Computed values

| Formula | Symmetry | System | Method | Remark | Result |
|---|---|---|---|---|---|
| gas-phase dissociative attachment (e + TaCl4(NC4H8) → NC4H8 + TaCl4⁻) | - | ligand: pyrrolidino | ωB97M-V//ωB97X-D3(BJ) | not checked against measurements; a ground state's spin is unsure | thermochemical threshold energy at 0 K 1.32 eV |
| thermal ALD of CoSi on Co/Si-terminated CoSi(100) using Co2(CO)8 and then SiH2I2 | - | doses: 10 Pa for 2 s then 100 Pa for 10 s, with 5 s purges | a mean-field microkinetic model on RPBE//rev-vdW-DF2 (worse than guessing on published processes) | this model missed its lab check; growth from the precursor alone may be false; the model has no sink for the precursor's carbon, so any that stays limits growth; some by-products' volatility is assumed; unlimited, CVD-like growth from an endless supply of gas, off the film's composition, with solid C favoured | net Co growth per cycle (100 °C) 42 atoms/nm²; net Si growth per cycle (100 °C) 83 atoms/nm²; net Co growth per cycle (200 °C) 30000 atoms/nm²; net Si growth per cycle (200 °C) 7000 atoms/nm²; net Co growth per cycle (300 °C) 170000 atoms/nm²; net Si growth per cycle (300 °C) 20000 atoms/nm² |
| (111)-oriented CoSi2 with a bare surface ending in the atomic planes Si, Co, Si | - | surface Si atom (bonded to 3 Co and Si, and to Co of the adsorbate; 0.1 Å above the adsorbate-free surface's top heavy atom) beside reacted Co(CO)3(NO) (split into C2CoNO3 (on Co and Si) and CO (on Co)), surface coverage 0.91 nm⁻² | PBEsol ΔSCF on r2SCAN+rVV10 geometries | its lab check passed, but had no case like this; other products may be lower | core-level Si 2p3/2 binding energy (from the Fermi level, calibrated to one measured line) 99.32 eV; core-level Si 2p3/2 binding-energy shift (relative to the substrate's own line) -0.25 eV |
| low quartz (SiO2) | - | As(Si)–N(O) complex, charge +1, spin 1/2, about C1 symmetry, nucleus: Si with 3 O at 1.59 to 1.60 Å and 1 N at 1.76 Å, 1.76 Å from the atom with the most spin | PBEsol on HSE06 geometries | - | net spin on the atom (in its Voronoi cell) -0.002 electrons |
| first intermediate in the aqueous oxidation of the Si-Si bond of SiF3-SiH3 (a cluster model of silicon) by H2O2 | - | 3 further explicit waters, etchant at 1 mol/L, multistep oxidation; at this point: adduct | B3LYP-D4/C-PCM | - | Si-Si distance (bond to the leaving group) 2.348 Å; Si-O distance (new bond) 1.993 Å; angle between the new bond and the bond to the leaving group 87 degrees |
| gaseous Sc(SiH3)Cl2 | - | name: dichloro(silyl)scandium | binary-encounter-Bethe (BEB) theory on Hartree-Fock orbitals with an ωB97M-V threshold | not checked against measurements; Hartree-Fock's electronic state may differ from DFT's | total electron-impact ionization cross section at 70 eV 14.0 Å²; total electron-impact ionization cross section at 100 eV 13.2 Å²; total electron-impact ionization cross section at 200 eV 10.1 Å²; total electron-impact ionization cross section at 500 eV 5.74 Å²; total electron-impact ionization cross section at 1000 eV 3.44 Å² |
| reaction Ta(CH3)3Cl2(g) + 7 SiH4(g) → TaSi2(s) + 3 SiH3CH3(g) + 2 SiH3Cl(g) + 13/2 H2(g) | - | - | rev-vdW-DF2 | this method missed its lab check, putting depositions too far uphill | electronic reaction energy -3.45 eV; reaction free energy with each gas at 1 bar (200 °C) -5.24 eV; reaction free energy with each gas at 1 bar (300 °C) -5.59 eV; reaction free energy with each gas at 1 bar (400 °C) -5.96 eV |
| wurtzite AlN | - | Fe(i) center, charge state +1, 3 unpaired electrons | DFT-r2SCAN | - | distance from Fe to N (the 3 nearest N) 2.05 Å; stretching force constant between Fe and N (the 3 nearest N) 7.7 eV/Å²; distance from Fe to Al (the 3 nearest Al) 2.24 Å; stretching force constant between Fe and Al (the 3 nearest Al) 9.7 eV/Å²; distance from Fe to N (the 4th to 6th nearest N) 2.40 Å; stretching force constant between Fe and N (the 4th to 6th nearest N) 0.8 eV/Å² |
| bare Cu(111) versus amorphous SiO2 with 4.1 OH per nm² | - | initial uptake of pentakis(dimethylamido)tantalum after the inhibitor butanethiol (100 Pa; a layer with a one-molecule gap in each cell wherever it stays), precursor at 10 Pa | transition-state theory on rev-vdW-DF2//r2SCAN+rVV10 (no better than guessing on published processes) | this method missed its lab check on sticking probabilities; first steps on ideal surfaces, not a film's selectivity; one patch of a glass that a learned potential made; the limits are for a further step that takes 1 s or no time; the slab has a lower form; this approach missed its lab check on selectivity; uptake on Cu(111) is rough | lower limit of log10 of the uptake rate on Cu(111) over that on SiO2 (150 °C) -39.6; lower limit of log10 of the uptake rate on Cu(111) over that on SiO2 (250 °C) -33.1; upper limit of log10 of the uptake rate on Cu(111) over that on SiO2 (150 °C) -31.2; upper limit of log10 of the uptake rate on Cu(111) over that on SiO2 (250 °C) -26.3 |
| orthorhombic TiRuSi | #46 | structure optimized with r2SCAN, axes chosen so that b > a > c | r2SCAN + SOC + Boltzmann transport with a constant mean free path | the same calculation in r2SCAN missed its lab check; so anisotropic that a polycrystal's value can lie far from the mean | apparent carrier density from the size of the mean Hall coefficient at 295 K 3.11 ×10²² cm⁻³; Hall mobility at 295 K per nm of mean free path 0.576 cm²/(V s) |
| otherwise hydrogen-covered 4H-SiC(0001) | - | reaction SiH2Cl2(g) → SiH2Cl* + Cl* (dissociative adsorption) at two neighbouring top atoms (bare Si and bare Si), lateral cell area of 0.98 nm² | r2SCAN+rVV10 | its electronic state is in doubt | zero-point correction to the activation barrier (from the adsorbed state) -0.03 eV; zero-point correction to the transition-state energy (relative to the separated reactants) -0.02 eV; zero-point correction to the adsorption energy before reaction 0.01 eV; zero-point correction to the reaction energy (from the separated reactants to the product) 0.05 eV |
| splitting of a free HfClBr2 molecule into neutral HfClBr and Br fragments | - | - | ωB97M-V//ωB97X-D3(BJ) | not checked against measurements; spin-contaminated | bond dissociation energy at 0 K 4.27 eV |
| gaseous HfF2(NMe2)2⁺ | - | doublet, cation of: bis(dimethylamido)difluorohafnium | ωB97X-D3(BJ) | - | Hirshfeld charge on the Hf atom 0.97 e; Hirshfeld charge on each F atom -0.25 e; least positive Hirshfeld charge on one dimethylamido ligand 0.10 e; most positive Hirshfeld charge on one dimethylamido ligand 0.44 e; Hirshfeld spin population on the Hf atom -0.03; Hirshfeld spin population on each F atom 0.00 |
| CH3I adsorbed on the Al-terminated Al3Ti(110) surface | - | - | rev-vdW-DF2 | this method missed its lab check | adsorption energy (negative if bound) -0.44 eV; formation energy (against CH4(g), HI(g) and H2(g)) 0.22 eV |
| amorphous In-Ga-Zn oxide (In:Ga:Zn = 5:1:3) | - | O atom (neighbours Zn at 2.06 Å (which has 5 O), In at 2.09 Å (5 O), In at 2.12 Å (6 O), In at 2.46 Å (5 O)), defect-free, quenched sample 3, 1 eV broadening, energy scale calibrated to ZnO's measured peak | r2SCAN with half a core hole | such values missed their lab check; a learned potential made the glass | onset of the O K-edge absorption (where the cross-section reaches 0.25 Mb) 531.21 eV; centroid of the O K-edge absorption (over 528 to 548 eV) 538.33 eV; peak energy of the O K-edge absorption (1st of 2 peaks) 533.1 eV; peak energy of the O K-edge absorption (2nd of 2 peaks) 538.2 eV |
| the reaction Hf(NH)I3* → Hf(HI)NI2* on Hf/N-terminated HfN(100) | - | - | rev-vdW-DF2 | the program warned about an electronic state | N-H distance in the transition state (breaking bond) 3.06 Å; I-H distance in the transition state (forming bond) 1.63 Å; magnitude of the transition state's imaginary frequency (rigid slab) 138 cm-1; net Bader charge on the adsorbate in the transition state -0.87 e; zero-point correction to the forward barrier -0.11 eV |
| individual Cu adatom on Cu(100) with a 25% monolayer coverage of I | - | - | r2SCAN+rVV10 | the added element's arrangement is assumed | distance to the nearest Cu atom (at its lowest site) 2.44 Å; height above the clean surface's outermost atom (at its lowest site) -0.42 Å; Bader charge (at its lowest site) 0.20 e; magnitude of its Hirshfeld spin moment (at its lowest site) 0.00 μB |
| reactant-complex minimum on the gas-phase potential energy surface for the oxidative addition RhCl3 + HI → RhHCl3I | - | spin multiplicity 1 | ωB97X-D3(BJ) | a ground state's spin is unsure | entropy at 298 K and 1 bar relative to the separated reactants -123.9 J/(mol K) |
| Ag diffusion along the Σ7 (321)[-111] symmetric tilt grain boundary in fcc Au | - | - | RPBE | the same calculation in r2SCAN missed its lab check | activation energy including any defect formation (along [-111]) 0.61 eV; activation energy including any defect formation (along [1-45]) 0.66 eV |
| Si(001)-(2×1)-H surface with the in-plane lattice strained +3.0% from its unstrained value | - | reaction H* + H* → H2(g) (recombinative desorption; both atoms leave one Si atom) with both atoms from the first of two neighbouring top atoms that aren't dimerised (SiH-H and SiH-H), lateral cell area of 2.51 nm² | RPBE//r2SCAN+rVV10 | r2SCAN+rVV10 missed its lab check on barriers; the saddle may be that of another motion | activation barrier 1.87 eV; reverse barrier (from the adsorbed products) 0.09 eV |
| the reaction MoCl5* → MoCl4* + Cl* on Mo(110) precovered with 8.0 Cl per nm² | - | 1.12 nm² cell | harmonic transition-state theory on optB88-vdW//rev-vdW-DF2 | the same calculation in rev-vdW-DF2 missed its lab check on clean surfaces' barriers; the layer rearranges into a higher form than its reference, and a lower one may exist; an adsorbed state may be short-lived; the barrier may be too high, as the path starts above the reactants' lowest state; the barrier may be too low, as DFT didn't follow the whole path | log10 of the forward rate constant in s⁻¹ (200 °C) 5.9; log10 of the forward rate constant in s⁻¹ (300 °C) 7.0; log10 of the forward rate constant in s⁻¹ (400 °C) 7.8; log10 of the backward rate constant in s⁻¹ (300 °C, per site at unit coverages) 8.7 |
| orthorhombic HfSi | #62 | no deviation from stoichiometry | RPBE + transition-state theory with r2SCAN vibrations | the same calculation in r2SCAN missed its lab check on diffusion in compounds; a lower path may exist | Arrhenius activation energy at 300 °C of the net-transport (not tracer) diffusivity of Si (along b) 2.84 eV; log10 of the net-transport (not tracer) diffusivity of Si in cm²/s at 100 °C (along b) -40.1; log10 of the net-transport (not tracer) diffusivity of Si in cm²/s at 300 °C (along b) -26.7; log10 of the net-transport (not tracer) diffusivity of Si in cm²/s at 400 °C (along b) -23.0 |
| the aqueous cleavage of the Si-O bond of SiH(OH)2-OSiH3 (a cluster model of hydrogen silsesquioxane) by HF2⁻ | - | 3 further explicit waters, etchant at 1 mol/L, associative path | r2SCAN-D4/SMD//B3LYP-D4 | this method missed its lab check | Gibbs energy of the reactant complex relative to the separated reactants (25 °C) 4.8 kJ/mol; Gibbs energy of the first transition state relative to the separated reactants (Si-F forms, 25 °C) 30.3 kJ/mol; Gibbs energy of the intermediate relative to the separated reactants (adduct, 25 °C) 20.8 kJ/mol; Gibbs energy of the second transition state relative to the separated reactants (Si-O breaks and H transfer, 25 °C) 23.9 kJ/mol; Gibbs energy of the product complex relative to the separated reactants (25 °C) -1.0 kJ/mol |
| W(110) (clean surface) | - | dicarbonyl(methylcyclopentadienyl)(nitrosyl)molybdenum adsorbed on a full inhibitor layer of acetic acid (bound by AcOH → C2H3O2* + ½ H2; 7.4 per nm²), surface cell area 1.48 nm², p = 10 Pa | transition-state theory on r2SCAN+rVV10 | not checked against measurements; with estimated vibrations | log10 of the equilibrium fractional coverage by the intact molecule, ignoring reactions (250 °C) -9.7 |